[HSE06 hybrid DFT] CsKWO2F4 (Cm, monoclinic), (001)-plane biaxial strain: +3%, cell clamped out of plane: calculated bandgap energy = 4.8 eV
[r2SCAN+SOC] TiNbNi2Zn2 intermetallic (P-3m1, trigonal), P = 20 GPa: calculated bandgap energy = 0.0 eV
[DFT-LDA] Cd2Zn2Se3Te (Pm, monoclinic): calculated bandgap energy = 0.4 eV
[HSE06 hybrid DFT] CuIn intermetallic (P63/mmc, hexagonal), +3% [1-100] uniaxial strain, lateral dimensions fixed: calculated bandgap energy = 0.0 eV
[HSE06 hybrid DFT] Mg2CdZn3Te6 (P3m1): calculated bandgap energy = 0.0 eV
[HSEsol] Ba2Pt2Zn intermetallic (R-3m, rhombohedral): calculated bandgap energy = 0.0 eV
[r2SCAN-L] LiCo2Ge (Fm-3m): calculated bandgap energy = 0.0 eV
[DFT (PBEsol)] scandium zirconium tin carbide (ScZrSnC) (P-3m1, trigonal): calculated bandgap energy = 0.0 eV
[HSE06 hybrid DFT] Sn5S2SeTe2 (C2/m, monoclinic): calculated bandgap energy = 0.0 eV
[vdW-DF-cx] SrSeO4 (I41/amd): calculated bandgap energy = 3.9 eV
[HSE06 hybrid DFT] Ba2Mg4P2SbAs (I4mm, tetragonal): calculated bandgap energy = 1.6 eV
[HSE06 hybrid DFT] Mg4YSc3Ir2 intermetallic (Amm2, orthorhombic), (010)-plane biaxial strain: -2.25%, cell clamped out of plane: calculated bandgap energy = 0.0 eV
[HSE06 hybrid DFT] Mg4Bi2AsPO12 (Amm2, orthorhombic): calculated bandgap energy = 5.0 eV
[HSE06 hybrid DFT] zirconium germanate (Cmmm, orthorhombic), (010) in-plane biaxial strain of -0.75%: calculated bandgap energy = 3.2 eV
[SCAN] TaNb3BC3 (Cm, monoclinic): calculated bandgap energy = 0.0 eV
[WC] Ga2NP (P3m1): calculated bandgap energy = 0.0 eV